DFT results

Q: What does DFT-HSE06 give for a Zr atom (bonded to 6 O at 1.98 to 2.30 Å; 2.4 Å from the defect's centre; 3.2 Å into the amorphous Hf0.5Zr0.5O2 from the SiO2/Hf0.5Zr0.5O2 interface nearest the channel's lower face) at an O vacancy (charge +2; 0.9 Å into the amorphous Hf0.5Zr0.5O2 from the SiO2/Hf0.5Zr0.5O2 interface nearest the channel's lower face) in a stack of Hf0.5Zr0.5O2/SiO2 on a (001)-oriented silicon substrate (remark: one small model of the interface; includes a wider rearrangement of the stack; atoms move off their sites)?
A: The ground-state intrinsic atomic orbital (IAO) charge on the zirconium atom is 1.62 e.